| formula | symmetry | case | functional | magnetic moment [μB per atom] |
|---|---|---|---|---|
| NiRe2O8 | P-3m1 | +2% biaxial strain in the (0001) plane | r2SCAN+rVV10 | 0.18 |
| NaCoF6 | R-3 | - | DFT-HSE06 | 0.25 |
| Li3RhO4 | Cmmm | +1% biaxial strain in the (010) plane | DFT-HSE06 | 0.00 |
| NbNi2Cu | P4/mmm | with the lattice vectors of NbIr2Cu | WC | 0.42 |